First-principles data

1. BeCdHgSe3 (P3m1), +0.5% biaxial strain in the (0001) plane: MVS hole effective mass (harmonic mean over directions) 0.379 mₑ
2. wolframite-type zinc tungsten oxide: r²SCAN (remark: doubtful) hole effective mass (harmonic mean over directions) 1.611 mₑ
3. H4MnO2Cl2 (C2/m), +3% uniaxial strain along [001], other dimensions held: mBJ (remark: not the ground state; doubtful) hole effective mass (harmonic mean over directions) 2.801 mₑ
4. Ba2AuSe2Br (R-3m): vdW-DF (remark: doubtful) hole effective mass (harmonic mean over directions) 2.157 mₑ
5. SnF4 (C2/c): r2SCAN+D3(BJ) (remark: doubtful) hole effective mass (harmonic mean over directions) 2.512 mₑ
6. Y2ScAlN4 (Pmmm): r2SCAN+rVV10 hole effective mass (harmonic mean over directions) 0.362 mₑ
7. C4H6N2S2Sn (Pmmn), at 1 GPa: rVV10 (remark: doubtful) hole effective mass (harmonic mean over directions) 3.231 mₑ
8. Ca4SbBr5 (C2/m): GGA-PBEsol hole effective mass (harmonic mean over directions) 0.494 mₑ, G_Hill 10.69 GPa, Young's modulus E in the Hill approximation 26.84 GPa, Hill-averaged Poisson ratio 0.255, polycrystalline longitudinal sound velocity 3.054 km/s
9. B2PAs (I-42d), +1.6% uniaxial strain along [001], other dimensions held: TASK hole effective mass (harmonic mean over directions) 0.217 mₑ
10. Zn2Cd3S3Se2 (Imm2): GGA-PBEsol hole effective mass (harmonic mean over directions) 0.258 mₑ
11. monoclinic benzene (C6H6), at 1.5 GPa: rVV10 (remark: doubtful) hole effective mass (harmonic mean over directions) 2.119 mₑ
12. SnS2 (stannic sulfide) (R-3m): vdW-DF (remark: doubtful) hole effective mass (harmonic mean over directions) 0.587 mₑ
13. SrCu2SiS4 (P-42c), at 1.5 GPa: GGA-PBEsol hole effective mass (harmonic mean over directions) 1.305 mₑ
14. C6Cl4O6Ru2 (C2/m), at 2 GPa: TASK (remark: doubtful) hole effective mass (harmonic mean over directions) 4.350 mₑ
15. SiC (carborundum) (P3m1), +1% biaxial strain in the (11-20) plane: LDA hole effective mass (harmonic mean over directions) 0.647 mₑ [experiment: SiC (6H, P63mc): hole mass 1 m_e (p-type, Hall measurements)]
16. KCaHgSb (P-43m): GGA-PBEsol hole effective mass (harmonic mean over directions) 0.338 mₑ, G_Hill 19.16 GPa, Young's modulus E in the Hill approximation 46.63 GPa, elastic tensor component C11 52.74 GPa, elastic tensor component C12 14.79 GPa